Task: estimate the PBEsol result for Mo3CoNi2Si3 (space group P3m1).
Answer: formation energy from the elements -0.02 eV per atom

Q: What does MS1 give for triclinic Ni<sub>2</sub>BrCl<sub>3</sub> (space group #1) (P1 order with 36% unlike pairs) (remark: doubtful: it includes the strain energy of another functional's geometry)?
A: The energy relative to the P1 ordering with 50% unlike pairs is -0.818 meV/atom.

Q: What does PBE+U give for tetragonal Ni<sub>9</sub>Co<sub>3</sub>O<sub>16</sub> (space group #115)?
A: The highest spin moment of any atom is 3.060 μB.

Task: estimate the PET-OMat-S (machine-learned potential) result for trigonal Ge<sub>3</sub>Sn<sub>8</sub>C (space group #156) (+3% biaxial strain in the (0001) plane).
Answer: volume 31.3 Å3/atom

Q: What does HSE06 give for rhombohedral Ba<sub>3</sub>SiS<sub>4</sub>O (space group #160) (at 2 GPa)?
A: The computed energy band gap is 3.86 eV.

Task: estimate the AM05 result for CaPdAl6 (space group P4/mmm).
Answer: DOS within ~0.2 eV of E<sub>F</sub> 0.287 states/eV per atom

Task: estimate the PBEsol result for CdHfO3 (space group R-3).
Answer: formation energy from the elements -2.61 eV per atom

Q: What does rVV10 give for C14H10 (space group P21) (at 1 GPa) (remark: doubtful)?
A: The electron band mass is 2.56 m_e.

Task: estimate the MACE-MPA-0 (machine-learned potential) result for tetragonal CdMgS<sub>2</sub> (space group #115).
Answer: modulus of rigidity (Hill average) 16.37 GPa, modulus of elasticity (Hill average) 44.54 GPa, elastic constant C<sub>11</sub> 81.76 GPa, elastic constant C<sub>12</sub> 29.79 GPa, elastic constant C<sub>13</sub> 47.73 GPa and elastic constant C<sub>33</sub> 65.22 GPa

Task: estimate the HSE06 result for CaSn2Bi2 (space group R-3m).
Answer: volume 32.5 Å3/atom

Task: estimate the PBEsol result for trigonal ZrHfSbAs (space group #156).
Answer: volume 21.4 Å3/atom

Q: What does RPA@r2SCAN give for LiO (space group Fm-3m)?
A: The formation energy from the elements is -1.10 eV per atom.
As measured, Li2O2 (P63/mmc) has a formation enthalpy of -151.9 kcal/mol (298 K).

Task: estimate the PBEsol result for rhombohedral Zn<sub>6</sub>NiIrBa<sub>2</sub> (space group #166) (+1% uniaxial strain along [1-100]).
Answer: volume 20.9 Å3/atom

Q: What does MACE-MPA-0 (machine-learned potential) give for triclinic Al<sub>5</sub>Pd<sub>2</sub>NiCo<sub>2</sub> (space group #2) (remark: without LO-TO splitting)?
A: The ω<sub>max</sub>(Γ) is 349 1/cm.

Q: What does HSEsol give for TiNiCu4Al2 (space group Pmmm)?
A: The computed energy band gap is 0.00 eV.

Task: estimate the MACE-MPA-0 (machine-learned potential) result for trigonal Co<sub>2</sub>Ir (space group #164) (+0.8% biaxial strain in the (0001) plane).
Answer: volume 12.6 Å3/atom